First-principles data

Calculations on Cd₂MgC₃N₆ [C2/m] with MGGAC yield an electron band mass of 0.65 m₀. Calculations on YBa₂S₃ [P3̄m1] with PET-OMat-S (machine-learned potential) yield an elastic constant C44 of 44.38 GPa, a Poisson's ratio (Voigt–Reuss–Hill average) of 0.248, a longitudinal wave velocity of the polycrystalline aggregate of 4.635 km/s, a shear sound speed (polycrystalline) of 2.684 km/s and a θD^el of 290.8 K. Calculations on IrCoNbSi₂ [I4̄m2] with TM yield a mean density of states in a window of roughly ±0.2 eV centred on EF of 0.431 states/eV per atom. Calculations on PtIrFeV [Pmmm] with vdW-DF2 (remark: doubtful) yield a frequency of the lowest Γ-point optical mode (negative values denote imaginary frequencies) of 69.51 cm-1.